First-principles data

Q: What does DFT (r2SCAN) give for an O atom (bonded to 4 In; 3.75 Å from the defect) at an O vacancy holding one H (charge -1; as H on metal; the missing O was bonded to 3 In; nearest metals In at 1.8 Å, In at 2.0 Å, In at 2.5 Å, Zn at 2.6 Å and In at 3.6 Å) in amorphous In-Ga-Zn-O (In:Ga:Zn = 3:1:1) (remark: such values missed their lab check; a learned potential made the glass; metals trap two of the electrons, and in HSE06 such forms are almost never as stable as charge +1)?
A: The quadrupole coupling C_Q of ¹⁷O is -1.30 MHz and the field-gradient asymmetry η is 0.66.

Task: estimate the hybrid DFT (HSE06) result for a vacancy of Zn in InGaZnO4 (space group P2/m) (Ga and Zn ordered in rows, charge -1, spin 1/2, about Cs symmetry, nucleus: O with 3 In at 2.20 to 2.21 Å, with the most spin) (remark: this charge is never the stable one).
Answer: net p spin on the atom (in its PAW sphere) 0.674 electrons

Task: estimate the BEEF-vdW on rescaled rev-vdW-DF2 geometries result for Ru in place of one Ni atom in the top plane of the ferromagnetic Ni(111) surface (remark: the same calculation in rev-vdW-DF2 missed its lab check on pure metals).
Answer: substitution energy (Ru taken from solid Ru, Ni returned to ferromagnetic solid Ni) 0.49 eV and segregation energy (from the like site 4.0 Å deep, negative if this site is favored) 0.04 eV

Task: estimate the rev-vdW-DF2 result for a cyclopentadienyl (Cp) adlayer on Ir(111) (A = 1.61 nm²).
Answer: work function (4.3 per nm²) 4.06 eV and mean Bader charge per adsorbate (4.3 per nm²) -0.23 e

Task: estimate the ωB97M-V/SMD//B3LYP-D4 with 12 explicit outer waters plus a DLPNO-CCSD(T) correction found without them result for the aqueous equilibrium [Si(C2H3O2)(OH)4]⁻ ⇌ [SiO2(C2H3O2)(OH)]²⁻ + H2O + H⁺ (ligand, in any protonation state: acetate) (remark: the same calculation in ωB97M-V/SMD missed its lab check; the method's mean absolute error on like measurements is 1.9 log units).
Answer: pKa at 25 °C 11.7

Task: estimate the r2SCAN+rVV10 result for SiH2(NHtBu)2 adsorbed on bare TiN(100) (undissociated, 0.56 molecules/nm²).
Answer: net Bader charge on the adsorbate 0.12 e and work function change on adsorption -0.45 eV

Task: estimate the CCSD(T)//ωB97X-D3(BJ) result for the gas-phase EI fragmentation pathway CuCl(OH) + e⁻ → [CuCl]⁺ + OH + 2e⁻ (remark: not checked against measurements).
Answer: thermochemical threshold energy at 0 K 12.61 eV

Task: estimate the LAK on r2SCAN geometries result for an In atom (neighbours O at 2.03, 2.12, 2.26 and 2.27 Å; H at 1.74 Å; nearest metal In at 3.15 Å; 1.74 Å from the defect) at an O vacancy holding two H (charge 0; as two H on metals; the missing O was bonded to 4 In; nearest metals In at 2.1 Å, In at 2.4 Å, In at 2.7 Å, In at 2.8 Å and In at 3.5 Å) in In2O3 (amorphous) (remark: such values missed their lab check, which had only other elements; a learned potential made the glass; includes a lasting rearrangement of the glass).
Answer: quadrupole coupling C_Q of ¹¹⁵In -458 MHz and field-gradient asymmetry η 0.37